Computed values

rhombohedral ZrSiC₂ (R3m, #160) | DFT-LDA | directional harmonic mean hole mass ⟨1/mh*⟩⁻¹ 0.793 m₀